Calculated properties

Calculations on the gas-phase dissociation NbO(OH)⁺ → NbO⁺ + OH with ωB97M-V//ωB97X-D3(BJ) (remark: not checked against measurements) yield a dissociation energy at 0 K of 4.39 eV.
Calculations on the gas-phase fragmentation [GeCl2(CO)]⁺ → [GeCl2]⁺ + CO with ωB97M-V//ωB97X-D3(BJ) (remark: not checked against measurements) yield a dissociation energy at 0 K of 0.68 eV.